Computed values

With DFT-r2SCAN, we obtain for AgSeO4 (Pnma) a m$_h$* along b of 1.4 m₀, a hole eff. mass (c direction) of 1.9 m₀ and a hole effective mass along the a axis of 2.3 m₀.

With DFT-r2SCAN, we obtain for Hf2 Se3 (P2$_1$/m, monoclinic) a total DOS at the Fermi energy calculated with SOC of 0.11 per eV per atom.

Calculations on Cu2 Pt1 Sc5 (I4/mcm, tetragonal) with DFT-r2SCAN yield a Bader partial charge averaged over Sc sites of 1.41 e, a Bader partial charge averaged over Pt sites of -3.39 e and a Bader partial charge averaged over Cu sites of -1.84 e.

Calculations on NH4Sn(C2O4)F (P21/c) with r2SCAN+rVV10 yield a Bader partial charge averaged over N sites of -1.19 e, a Bader partial charge averaged over H sites of 0.51 e, a Bader partial charge averaged over Sn sites of 1.52 e, a Bader partial charge averaged over C sites of 1.73 e, a Bader partial charge averaged over O sites of -1.26 e and a Bader partial charge averaged over F sites of -0.79 e.

Calculations on Na1 Nb1 S2 (P6$_3$/mmc, hexagonal) with r2SCAN shifted to the HSE06 gap yield a calculated absorption edge offset above E$_g$ of 0.65 eV, an absorption threshold for vertical transitions at α = 10 μm⁻¹ of 1.79 eV and an ideal solar conversion efficiency of a 0.5 micron thick PV cell without phonon-assisted absorption of 15.2 %.

With r2SCAN+rVV10, we obtain for Se3 Sr2 Y1 (P$\bar{3}$m1, trigonal) a Sr 4d partial density of states at the Fermi level per eV per Sr atom of 0.20, an Y 4d partial density of states at the Fermi level per eV per Y atom of 0.88 and a Se 4p partial density of states at the Fermi level per eV per Se atom of 0.038.

With r2SCAN shifted to the HSE06 gap, we obtain for Dy3 Na4 Pu1 S8 (R$\bar{3}$m, rhombohedral) a n(0) of 2.17, a high-frequency dielectric constant of 4.71, a n(589 nm) of 2.27, a long-wavelength Δn of 0.147, a birefringence Δn at 589 nm of 0.198 and an absorption threshold for vertical transitions at α = 1 μm⁻¹ of 2.64 eV.

With DFT-r2SCAN, we obtain for Sr4PtZr3O12 (P-1) an electron effective mass along an axis tilted 20 degrees from [110] of 0.34 m₀, an electron effective mass along an axis tilted 20 degrees from [1$\bar{1}$0] of 0.37 m₀ and a m$_e$*[001] of 35 m₀.

Calculations on Y5Mg4Ag (P4/mmm) with DFT-r2SCAN yield a calculated E$_{gap}$ of 0.00 eV.

With r2SCAN+U+rVV10, we obtain for Cl6 Cr1 Ti1 Tl1 (C2/c, monoclinic) a V$_{zz}$(Tl) of -5.74 ×10²¹ V/m², a thallium electric field gradient (EFG) asymmetry parameter of 0.28, a V$_{zz}$(Cr) of -6.66 ×10²¹ V/m², a chromium electric field gradient (EFG) asymmetry parameter of 0.10, an abs(C$_Q$) for Cr of 24.2 MHz and a highest-frequency Cr NQR line of 12.1 MHz.

With DFT-r2SCAN, we obtain for Fe1 Sn1 Y4 (P$\bar{1}$, triclinic) an Y 4d partial density of states at the Fermi level per eV per Y atom of 0.51, a Fe 3d partial density of states at the Fermi level per eV per Fe atom of 0.14, a Sn 5s partial density of states at the Fermi level per eV per Sn atom of 0.013 and a Sn 5p partial density of states at the Fermi level per eV per Sn atom of 0.15.

Calculations on WAl5 (P6322) with DFT-r2SCAN yield a V$_{zz}$(W) of 15.0 ×10²¹ V/m² and a tungsten electric field gradient (EFG) asymmetry parameter of 0.00.